Simulation summary

r2SCAN+rVV10 predicts that the point defect Ni_i in stibnite antimony sulfide (remark: this charge state isn't settled) has a nearest-neighbour distance d_NN of Ni (neighbour: S), charge +3 of 2.29 Å, a nearest-neighbour distance d_NN of Ni (neighbour: S), charge +1 of 2.22 Å, a nearest-neighbour distance d_NN of Ni (neighbour: S), charge 0 of 2.20 Å and a nearest-neighbour distance d_NN of Ni (neighbour: S), charge -2 of 2.24 Å.